Calculated properties

[HSE06 hybrid DFT] MgZn4Se4Te [Cm]: formation energy = -0.9 eV/atom
[DSH] Ta2O5 (tantalum(V) oxide) [Cmmm, orthorhombic], neutral carbon interstitial defect, 28-atom supercell: theoretical widest gap near the Fermi level = 3.619 eV, theoretical gap between filled and empty levels = 3.619 eV; vs lab value: undoped Ta2O5 (phase not stated): band gap 4.0 eV
[r2SCAN meta-GGA] TaV3B4 [Cm]: formation energy = -0.9 eV/atom
[HISS] ZrIrP [Pnma]: theoretical band gap = 0.0 eV
[r2SCAN meta-GGA] ordered YAs0.75Sb0.25 [Cmmm, orthorhombic]: formation energy = -1.7 eV/atom
[HSE06 hybrid DFT] TaPd [P4/nmm], Bi substituting for Ta, 1 in 16: substitution energy = 1.4 eV
[r2SCAN+rVV10] Ni5In3Sn2 [Cmcm, orthorhombic] (remark: doubtful: it includes the strain energy of another functional's geometry): formation energy = -0.2 eV/atom
[DFT (PBEsol)] NbFeP [Pnma]: lattice constant a = 6.085 Å, lattice constant b = 3.558 Å, lattice constant c = 6.877 Å, density = 8.018 g/cm³, mean distance to the nearest neighbour = 2.337 Å, shortest distance between two atoms = 2.226 Å